Calculated properties

Compound, Space group, System, Method, Remark, Isotropic part of the ⁸⁹Y hyperfine tensor [MHz], Axial component b of the ⁸⁹Y hyperfine tensor (where A∥ = a + 2b) [MHz]
cubic yttrium(III) oxide, #206, "F–F complex (FO–FO), charge -1, spin 1/2, about C1 symmetry, nucleus: Y with 4 O at 2.19 to 2.34 Å and 1 F at 2.34 Å, with the most spin", hybrid DFT (HSE06), "hardly checked against measurements for such a metal; the orbital term is left out, and may be large; the isotropic part lacks core polarization", -53.0, -2.81